Computed values

ordered CdSe₀.₅Te₀.₅ (Cm) was studied in PBEsol, where its shortest distance from Cd to another atom equals 2.640 Å.